rev-vdW-DF2 run on the reaction CH3CO* → CH3C* + O* on Rh(100) finished: TS C···O distance (bond cleavage) = 2.03 Å, modulus of the imaginary harmonic frequency of the transition structure on a rigid slab = 402 1/cm, net Bader charge on the adsorbate in the activated complex = -0.68 e, zero-point energy contribution to the forward activation barrier = -0.05 eV